Calculations on a bilayer of SnSSe (Se-Sn-S from the bottom) on ZrSe2 in AbC CbA stacking (sites lettered from the bottom, anions in capitals, strained to a common lattice) with r2SCAN+rVV10 (remark: not checked against measurements) yield an energy difference relative to the AbC AcB stacking configuration of 79.17 meV per unit cell, an interlayer separation measured between the facing planes of atoms of 3.747 Å and a dipole potential step (upper vacuum relative to lower vacuum) of -214.9 mV.